Computed values

r2SCAN run on As2Cs5Rb (P3m1, #156) finished: mean atomic volume = 48.3 A^3/atom